DFT results

Calculations on rhombohedral Al2Sc3N5 [R-3m] (-3% biaxial strain in the (0001) plane) with GGA-PBE yield a theoretical smallest direct gap of 1.011 eV. Calculations on hexagonal Zn4SSe3 [P-6m2] with PBEsol+U yield a theoretical smallest direct gap of 0.591 eV. Calculations on RhSb3 skutterudite (on the lattice of CoSb3) with r2SCAN meta-GGA (remark: doubtful: the gap is so narrow that the bands may be crossed or inverted) yield a theoretical smallest direct gap of 0.224 eV. Calculations on hexagonal AlInO3 [P63/mmc] (+0.75% biaxial strain in the (0001) plane) with GGA-PBEsol yield a theoretical smallest direct gap of 2.546 eV. With GGA-PBEsol, we obtain for monoclinic Sn3GeSi2N8 [Pm] (-1.5% biaxial strain in the (010) plane) a theoretical smallest direct gap of 1.291 eV. With PBE0@PBE, we obtain for LiNbO3-type MgSiO3 (+1.2% biaxial strain in the (0001) plane) a theoretical smallest direct gap of 7.481 eV. In the lab, unstrained MgSiO3 (enstatite, Pbca) shows a band gap of 8.8 eV (300 K, normal-incidence specular reflectance). With PBE+D3, we obtain for a two-dimensional structure of MgSnO2 (-1.5% uniaxial strain along a shortest lattice vector) a theoretical smallest direct gap of 3.127 eV. Calculations on hexagonal SiSn [P63mc] with r2SCAN meta-GGA yield a theoretical smallest direct gap of 0.446 eV.